FeMoO4 [F-43m], neutral Fe vacancy, 24-atom cell, from the pure elements by DFT (PBEsol) => E_f 1.15 eV